Simulation summary

compound	symmetry	theory	result
UCl3·6H2O	P2/c	r²SCAN+rVV10	sizes of spin moments (with spin-orbit coupling, U) 2.44 μB; net spin moment (with spin-orbit coupling) 2.90 μB per formula unit
Li2TlNp3Se6	C2/m	r²SCAN+rVV10	sizes of spin moments (with spin-orbit coupling, Np) 3.56 μB
ZrWO4	I41/amd	r²SCAN+U	sizes of spin moments (with spin-orbit coupling, W) 1.11 μB; net spin moment (with spin-orbit coupling) 1.98 μB per formula unit
FeNiIrZn	I-4m2	DFT-r2SCAN	sizes of spin moments (with spin-orbit coupling, Fe) 3.24 μB; sizes of spin moments (with spin-orbit coupling, Ni) 0.69 μB; sizes of spin moments (with spin-orbit coupling, Ir) 0.52 μB; net spin moment (with spin-orbit coupling) 4.28 μB per formula unit
LaPu2I6	C2/m	r²SCAN+rVV10	sizes of spin moments (with spin-orbit coupling, Pu) 5.27 μB; net spin moment (with spin-orbit coupling) 12.13 μB per formula unit
Y2MnPt3Ge4	P-4m2	DFT-r2SCAN	sizes of spin moments (with spin-orbit coupling, Mn) 3.72 μB
Cs2UNp2Se6	C2/m	r²SCAN+rVV10	sizes of spin moments (with spin-orbit coupling, U) 1.91 μB; sizes of spin moments (with spin-orbit coupling, Np) 3.52 μB
CmTiO3Cl	C2/m	DFT-r2SCAN	sizes of spin moments (with spin-orbit coupling, Cm) 6.08 μB
CsPaBr4	C2/m	r²SCAN+rVV10	sizes of spin moments (with spin-orbit coupling, Pa) 1.46 μB; net spin moment (with spin-orbit coupling) 1.84 μB per formula unit
SrTaF6	R-3m	DFT-r2SCAN	sizes of spin moments (with spin-orbit coupling, Ta) 0.38 μB
PuO(OH)	P21/m	DFT-r2SCAN	sizes of spin moments (with spin-orbit coupling, Pu) 4.20 μB
LiRuTeO6	P42nm	DFT-r2SCAN	sizes of spin moments (with spin-orbit coupling, Ru) 1.48 μB; sizes of spin moments (with spin-orbit coupling, O) 0.11 μB
LaScNpO6	P-31c	r²SCAN+U	sizes of spin moments (with spin-orbit coupling, Np) 0.97 μB; net spin moment (with spin-orbit coupling) 0.94 μB per formula unit
Ba4YbRu3O12	Cm	DFT-r2SCAN	sizes of spin moments (with spin-orbit coupling, Yb) 0.79 μB
Rb4Y3PaSe8	R-3m	r²SCAN+rVV10	sizes of spin moments (with spin-orbit coupling, Pa) 1.14 μB; net spin moment (with spin-orbit coupling) 1.63 μB per formula unit
TlPbCu2F8	I-4	DFT-r2SCAN	sizes of spin moments (with spin-orbit coupling, Cu) 0.50 μB; net spin moment (with spin-orbit coupling) 1.00 μB per formula unit
Tl2Cu3(SeO3)4	P-1	r²SCAN+U	sizes of spin moments (with spin-orbit coupling, Cu) 0.69 μB
La4GaSn3	Pmm2	DFT-r2SCAN	sizes of spin moments (with spin-orbit coupling, La) 0.16 μB
Rb2CuHgCl6	I4/mmm	r²SCAN+rVV10	sizes of spin moments (with spin-orbit coupling, Cu) 0.52 μB
CoRhIr4	Cmc21	DFT-r2SCAN	sizes of spin moments (with spin-orbit coupling, Co) 2.11 μB
Tl2VF5	C2/c	r²SCAN+U	sizes of spin moments (with spin-orbit coupling, V) 1.52 μB
Zr5Fe2Au	I4/mcm	DFT-r2SCAN	sizes of spin moments (with spin-orbit coupling, Fe) 2.03 μB
Rb2KPu3O12	R-3m	DFT-r2SCAN	sizes of spin moments (with spin-orbit coupling, Pu) 0.95 μB; net spin moment (with spin-orbit coupling) 0.97 μB per formula unit
TlMnIn2O6	P1	r²SCAN+U	sizes of spin moments (with spin-orbit coupling, Mn) 3.38 μB
EuIn2Pb	P4/mmm	DFT-r2SCAN	sizes of spin moments (with spin-orbit coupling, Eu) 6.81 μB
Co2Pt	I41/amd	DFT-r2SCAN	sizes of spin moments (with spin-orbit coupling, Co) 2.09 μB; sizes of spin moments (with spin-orbit coupling, Pt) 0.33 μB; net spin moment (with spin-orbit coupling) 4.25 μB per formula unit
EuPtSi	P213	DFT-r2SCAN	sizes of spin moments (with spin-orbit coupling, Eu) 6.75 μB; net spin moment (with spin-orbit coupling) 6.91 μB per formula unit
Ta6MnGa	Pm-3	DFT-r2SCAN	sizes of spin moments (with spin-orbit coupling, Ta) 0.19 μB; sizes of spin moments (with spin-orbit coupling, Mn) 2.99 μB; net spin moment (with spin-orbit coupling) 0.72 μB per formula unit
Rb2UBr4Cl2	C2/m	r²SCAN+U	sizes of spin moments (with spin-orbit coupling, U) 1.77 μB; net spin moment (with spin-orbit coupling) 1.90 μB per formula unit
Mn2Pt9Bi	P4/mmm	DFT-r2SCAN	sizes of spin moments (with spin-orbit coupling, Mn) 4.14 μB; net spin moment (with spin-orbit coupling) 9.67 μB per formula unit
SnP3O9	P-6c2	DFT-r2SCAN	sizes of spin moments (with spin-orbit coupling, Sn) 0.17 μB
Cu2Sn2Cl7	C2/m	r²SCAN+rVV10	sizes of spin moments (with spin-orbit coupling, Cu) 0.32 μB